Calculated properties

hafnia, recoiling Hf atom, monoclinic baddeleyite structure, axes a < b < c, β = 99°, bonded to 7 O, 192-atom cell at 0 K; r2SCAN molecular dynamics (remark: this method missed its lab check in oxides); average threshold displacement energy for any permanent damage, averaged over 6 random recoil directions 34.7 eV; minimum E_d for Frenkel-pair formation over 12 recoil directions, any atom displaced 31.1 eV
gaseous RhCl(OH), name: chloro(hydroxo)rhodium; binary-encounter-Bethe (BEB) theory on G0W0 levels//ωB97X-D3(BJ) (remark: not checked against measurements); peak total electron-impact ionisation cross-section 11.4 Å²; incident electron energy at maximum ionization cross section 78 eV
single gas-phase pair of neutral Os and Tl atoms, lowest electronic state found, relative to the separate atoms; scalar-relativistic PBE0 (remark: not checked against measurements; lacks spin-orbit coupling, which matters here); two-body interaction energy at 1.2 Å separation 145.3 eV; two-body interaction energy at 1.3 Å separation 95.01 eV; two-body interaction energy at 1.4 Å separation 62.31 eV; two-body interaction energy at 1.5 Å separation 40.88 eV; two-body interaction energy at 1.6 Å separation 26.64 eV; two-body interaction energy at 1.8 Å separation 10.52 eV
single interstitial Mo atom in a-GeSe, mean over cells' lowest sites; r²SCAN (remark: not checked against measurements; a learned potential made the glass; charge or spin leaves the guest in some cells; inside a band); ε(5+/4+) − E_v -0.23 eV; ε(4+/3+) − E_v -0.16 eV
In-Ga-Zn oxide (amorphous, 1:4:1 metal atomic ratio), In atom (bonded to 6 O; 3.69 Å from the defect) at an O vacancy holding one H (charge +1; as H on metal; the missing O was bonded to 1 In, 2 Ga and 1 Zn; nearest metals Ga at 1.8 Å, Zn at 2.1 Å, Ga at 2.3 Å, In at 2.4 Å and Ga at 3.5 Å); r²SCAN (remark: such values missed their lab check, which had only other elements; a learned potential made the glass); QCC C_Q for In-115 -299 MHz; quadrupolar asymmetry 0.56
gaseous POBr, name: bromooxophosphorus; binary-encounter-Bethe (BEB) theory on Hartree-Fock orbitals with an ωB97M-V threshold (remark: this method missed its lab check); peak total electron-impact ionisation cross-section 7.85 Å²
ordered Ga0.125Al0.875N in Cm, monoclinic, vanadium incorporated on the Ga sublattice, an ordered alloy; HSE; nearest-neighbor V-N distance (charge state -1) 2.04 Å; off-centre displacement of the V atom at charge -1 0.07 Å
bare Ta(110) substrate, ordered monolayer of the carboxylic acid C7H6O2 (R-COOH → RCOO* + ½ H2, R = phenyl), 5.21 molecules per nm², 2 per cell; BEEF-vdW on rev-vdW-DF2 geometries (remark: not checked against measurements); Φ_bare 5.01 eV
amorphous Al2O3 on amorphous In3GaZn2O8, O vacancy (charge +2; 1.1 Å into the amorphous In3GaZn2O8 from the interface; nearest its centre are O at 2.1 Å, Zn at 2.2 Å and In at 2.2 Å) in a stack; PBEsol on HSE06 geometries (remark: atoms' shifts narrowly missed their lab check; one small model of the interface; includes a wider rearrangement of the stack); change in O 1s binding energy on introducing the defect (initial-state model, single atom, lower in value of 2 kinds of site 3.0 Å from the defect centre) 0.25 eV; defect-induced O 1s XPS binding energy shift in the initial-state approximation for the one atom of the higher-valued of 2 types located 3.0 Å from the center of the defect 0.45 eV; change in O 1s binding energy on introducing the defect (initial-state model, single atom, lower in value of 2 kinds of site 3.1 Å from the defect centre) 0.46 eV; defect-induced O 1s XPS binding energy shift in the initial-state approximation for the one atom of the higher-valued of 2 types located 3.1 Å from the center of the defect 0.86 eV; defect-induced initial-state Al 2p core-level shift for one atom 3.1 Å from the defect center 0.38 eV; defect-induced initial-state O 1s core-level shift for one atom 3.2 Å from the defect center 0.54 eV
triply charged cation [Ga(NH2OH)3(H2O)3]³⁺ in water, octahedral, singlet, ligand bound by 3 O on N, protonated at amine N ×3; ligand, in any protonation state: hydroxylamine; B3LYP-D4/C-PCM with no outer waters; bond length from Ga to the ligand's O on N 1.961 Å; distance from Ga to the nearest coordinated water oxygen 2.034 Å; max. gallium–water bond length r(Ga–O_w) 2.043 Å
Ni_2 cluster on β-Si3N4(10-10) with 4.5 NH2 and 4.5 NH groups per nm², lowest form found, unreacted with the surface; r2SCAN+rVV10 (remark: this method missed its lab check; may include a change of the surface itself; an atom lies within the surface; rests on an intact structure that is metastable against reacting with the surface); energy per atom to break the cluster up completely into isolated adatoms on the surface 0.72 eV; energy cost of splitting off one atom as an isolated adatom 1.44 eV; energy per metal atom referenced to the bulk phase of the metal 2.51 eV; E_b/n relative to isolated gas-phase atoms (positive = bound) 2.34 eV
self-standing graphene sheet, one impact of a neutral 50 eV Ar atom, incident at 75° from the normal, on a line that passes 1.77 Å from C at the top and 1.39 Å from C at the top, slab at 0 K; r2SCAN molecular dynamics (remark: not checked against measurements; one trajectory, not a mean); number of broken bonds remaining in the slab 0.00